First-principles data

When LaFBrI (space group R3m) is calculated with r²SCAN+D3(BJ), the ΔE_f is -3.06 eV/atom.
When LaTlSSe (space group P-6m2) is calculated with SevenNet-l3i5 (machine-learned potential), the ΔE_f is -1.49 eV/atom.
We ran rVV10 on Hf2Ru6B (space group Fm-3m) and found that its ΔE_f is -0.38 eV/atom.
We ran SevenNet-0 (machine-learned potential) on Sr3AsP (space group Pmmn) and found that its ΔE_f is -1.05 eV/atom.